Calculated properties

RPBE//rev-vdW-DF2 run on reaction Rh(EtCp)(chd)* → Rh(cyclo[CH2CHCHCHCHCH])(EtCp)* + H* on Rh(211) precovered with 11.2 H per nm², 1.78 nm² cell, chd: 1,3-cyclohexadiene (remark: the barrier may be far too high, as the path may not begin at the reactant's lowest pose; only an estimate, as no saddle converged; it binds differently on the clean surface; further bonds break past the saddle) finished: change in transition-state energy from the clean surface, with both energies relative to the gas = 1.37 eV
r2SCAN+rVV10//rev-vdW-DF2 run on reaction Ru(Me-amd)2(CO)2* → Ru(CH3NC(CH3)NCH2)(Me-amd)(CO)2* + H* on Ru(0001) precovered with 5.0 CH3 per nm², 1.59 nm² cell, Me-amd: N,N'-dimethylacetamidinate (remark: the same calculation in rev-vdW-DF2 missed its lab check on clean surfaces' barriers; the clean surface was searched harder than the layer; it binds differently on the clean surface) finished: change in transition-state energy from the clean surface, with both energies relative to the gas = 3.06 eV